Simulation summary

Task: estimate the SevenNet-l3i5 (machine-learned potential) result for CdRb2Si in Cmcm.
Answer: bulk modulus 16 GPa

Task: estimate the LDA result for HfTiZr4Si4 in P4/m (+2% biaxial strain in the (001) plane).
Answer: density of electronic states g(E) within roughly 0.2 eV on either side of the Fermi level 0.898 states/eV per atom

Task: estimate the r²SCAN result for Na2O4ScTi in P2/m (+0.8% (001) biaxial strain).
Answer: net spin moment 0.12 μB/atom

Task: estimate the GGA-PBEsol result for Hg2S4TeZn3 in Imm2.
Answer: density of electronic states g(E) within roughly 0.2 eV on either side of the Fermi level 0.038 states/eV per atom

Q: What does GGA-PBEsol give for Bi5Hg2Pb in Cm (+1.6% (010) biaxial strain)?
A: The unit-cell edge length a is 9.867 angstrom, the cell length b is 8.687 angstrom, the lattice parameter c is 7.017 angstrom, the density ρ is 11.65 g/cm3, the nearest-neighbor distance averaged over all atoms is 3.124 angstrom and the shortest Hg nearest-neighbour distance is 3.050 angstrom.

Q: What does rVV10 give for C10H4P2S2 in P2_1/c?
A: The directionally averaged hole effective mass (harmonic mean) is 1.363 m_e.

Q: What does GGA-PBEsol give for F4SrZn in I4_1/a (ε_biax = +1.5% in the (100) plane, all other strains zero)?
A: The energy at which optical absorption first reaches 10 per micrometre is 6.093 eV, the R(589 nm) is 4.493 %, the optical constant n at 589 nm is 1.538, the Im(ñ) at 589 nm is 0.000, the optical constant n at 193 nm is 1.725 and the Im(ñ) at 193 nm is 0.188.
Measurements on unstrained F4SrZn (I41/a) find a refractive index of 1.455 (at 589 nm).

Task: estimate the HSE06+D3 result for C18H12F4 in P-1.
Answer: calculated lowest direct bandgap 2.328 eV